Calculated properties

compound & case & theory & remark & +2/0 trap level above the valence band edge of amorphous InGaZn4O7 [eV] \\
\hline
an O vacancy with 2 La in place of 2 Hf beside it near the interface of amorphous HfO2 on amorphous InGaZn4O7 & 0.2 Å into the amorphous HfO2 from interface 1 & TASK & one site in one model; the same calculation in HSE06 missed its lab check & 0.84 \\